Calculated properties

* ferroelectric orthorhombic HfO₂, O interstitial (Oᵢ): PBE0 metastable transition level ε(+/0) measured from the VBM 1.16 eV, metastable transition level ε(0/-) measured from the VBM 3.29 eV, metastable transition level ε(-/2-) measured from the VBM 2.22 eV
* 4H-SiC (space group P6₃mc, No. 186), F–Mg defect pair (Fᵢ–Mg_Si): HSE06 metastable transition level ε(-/2-) measured from the VBM 2.50 eV, metastable transition level ε(-/2-) measured down from the CBM 0.64 eV, metastable transition level ε(2-/3-) measured from the VBM 2.12 eV, metastable transition level ε(2-/3-) measured down from the CBM 1.02 eV